Calculations on Tl-doped InGaZnO₄ (R3m, 6.25% of In sites, 7.7×10²⁰ cm⁻³) (crystal with Ga and Zn in separate layers, periodic array of neutral dopants, at the undoped r2SCAN lattice, site symmetry 3m) with DFT-r2SCAN (remark: not checked against measurements) yield an average distance from Tl to its nearest neighbors of 2.268 Å, a d_min(Tl–NN) of 2.261 Å, a maximum Tl–ligand bond length of 2.274 Å, a shift of Tl away from its nominal lattice site of 0.03 Å and an average nearest-neighbor distance of the replaced atom in the undoped crystal of 2.188 Å.